Computed values

Fe2NiCl8 (space group C2/m) by r2SCAN+U+rVV10 shifted to the HSE06 gap -> energy at which direct absorption first reaches 1 per micrometre 3.39 eV, theoretical energy difference ΔE (absorption onset minus band gap) 0.08 eV, energy at which direct absorption first reaches 10 per micrometre 3.54 eV, direct absorption coefficient at 589 nm 0.00 per μm, ideal solar cell efficiency η (thickness L = 0.5 μm, direct absorption) 1.8 %
Pd5Sb2 (space group C2/m) by DFT-r2SCAN -> Pd 4d electron count per atom (filled states) 9.4, centroid of the occupied Pd 4d PDOS (E_F = 0) -3.07 eV, Sb 5s electron count per atom (filled states) 1.6, centroid of the occupied Sb 5s PDOS (E_F = 0) -10.29 eV, Sb 5p electron count per atom (filled states) 3.2, centroid of the occupied Sb 5p PDOS (E_F = 0) -4.49 eV
ordered FrBr0.75Cl0.25 (space group Pm-3m) by DFT-HSE06 -> theoretical direct gap E_g^dir 5.07 eV, theoretical band gap in the presence of spin-orbit coupling 4.78 eV, theoretical direct band gap with SOC 4.78 eV
Tl2Sn3Se6 (space group C2/m) by r2SCAN+rVV10 -> worst-axis ρ_0λ 42.2 ×10⁻¹⁶ Ω m²
MgCr3S3O24Se3 (space group P1) by r2SCAN+U -> bulk modulus B_0 55 GPa
Cu3Ag (space group C2/m) by DFT-r2SCAN -> interband contribution to ε_2 at 0.5 eV 20, interband contribution to ε_2 at 0.75 eV 5.0, interband contribution to ε_2 at 1 eV 1.9, interband contribution to ε_2 at 1.25 eV 0.88, interband contribution to ε_2 at 1.5 eV 0.51, interband contribution to ε_2 at 2 eV 5.8
ZnAu2Sb (space group R-3m) by DFT-r2SCAN -> formation energy 0.0 eV per atom
AlVHf2 (space group P4/mmm) by DFT-r2SCAN -> unscreened plasma frequency 3.21 eV, rms band velocity at the Fermi level 4.03 ×10⁵ m/s, interconnect figure of merit ρλ 21.1 ×10⁻¹⁶ Ω m², ħω_p,min 2.89 eV, maximum Drude plasma frequency 3.35 eV, resistivity–mean free path product along the best axis 19.6 ×10⁻¹⁶ Ω m²
CrHP2O7·7H2O (space group P-1) by r2SCAN+U+rVV10 -> volume magnetization μ_0M 0.13 T
CmO2 (space group Fm-3m) by DFT-r2SCAN -> local magnetic moment on Cm 5.94 μ_B, magnetic moment at the O site -0.19 μ_B
Sr4SCl6 (space group P4_2/nmc) by r2SCAN+rVV10 -> average Bader charge of Sr 1.62 e, average Bader charge of S -1.49 e, average Bader charge of Cl -0.83 e
Ba10N5AtBr4 (space group R-3m) by r2SCAN+rVV10 -> zz component of the At electric-field-gradient tensor in its principal axis system 39.0 ×10²¹ V/m², asymmetry parameter η of the At EFG tensor 0.00
Ce2W2N5H (space group Amm2) by DFT-r2SCAN -> zz component of the W electric-field-gradient tensor in its principal axis system 34.4 ×10²¹ V/m², asymmetry parameter η of the W EFG tensor 0.06, zz component of the H electric-field-gradient tensor in its principal axis system 0.68 ×10²¹ V/m², asymmetry parameter η of the H EFG tensor 0.01, magnitude of the H quadrupole coupling constant 0.047 MHz, highest H NQR frequency 0.035 MHz
beta-Cu3Ti by DFT-r2SCAN -> average Bader charge of Ti 1.43 e, average Bader charge of Cu -0.48 e
CuRb2ClF3 (space group Aea2) by DFT-r2SCAN -> shortest Cu–F bond length 1.90 Å, shortest Cu–Cl bond length 2.34 Å, shortest Rb–F bond length 2.88 Å
Pd3S8 (space group R-3) by DFT-r2SCAN -> spectral width of the hyperbolic regime 0.00 eV, mean imaginary part of the interband dielectric function from 800 to 2500 nm 27
Pt2SeS3 (space group C2/m) by r2SCAN+rVV10 -> shortest Pt–S bond length 2.39 Å, shortest Pt–Se bond length 2.48 Å
BiSrSb (space group Cmcm) by r2SCAN+rVV10 -> d_NN(Sb–Sb) 2.98 Å, d_NN(Bi–Bi) 3.30 Å, shortest Sr–Sb bond length 3.39 Å
Ir3Rh12Mn (space group P4/mmm), 193Ir Mössbauer resonance by DFT-r2SCAN -> mean IS (vs. metallic Ir) 0.70 mm/s
La7Li8Ge10 (space group Cmmm) by DFT-r2SCAN -> lanthanum 5d density of states at the Fermi energy per eV per lanthanum atom 0.25, lanthanum 4f density of states at the Fermi energy per eV per lanthanum atom 0.049, germanium 4s density of states at the Fermi energy per eV per germanium atom 0.005, germanium 4p density of states at the Fermi energy per eV per germanium atom 0.21
K2GeS6O21 (space group P-3) by r2SCAN shifted to the HSE06 gap -> energy at which direct absorption first reaches 1 per micrometre 6.35 eV, theoretical energy difference ΔE (absorption onset minus band gap) 0.12 eV, energy at which direct absorption first reaches 10 per micrometre 7.05 eV, direct absorption coefficient at 589 nm 0.00 per μm, ideal solar cell efficiency η (thickness L = 0.5 μm, direct absorption) 0.0 %
Ca3Pt2Zn9 (space group Immm) by DFT-r2SCAN -> D(E_F) with spin-orbit interaction 0.38 per eV per atom, cohesive energy including spin-orbit coupling 2.58 eV per atom
NpRb2S3 (space group C2/m) by r2SCAN+rVV10 -> volume 29 A^3/atom
YFeRh4Ga2 (space group P4/mmm) by DFT-r2SCAN -> unscreened plasma frequency 2.71 eV, rms band velocity at the Fermi level 3.22 ×10⁵ m/s, interconnect figure of merit ρλ 28.8 ×10⁻¹⁶ Ω m², ħω_p,min 2.55 eV, maximum Drude plasma frequency 3.02 eV, resistivity–mean free path product along the best axis 18.9 ×10⁻¹⁶ Ω m²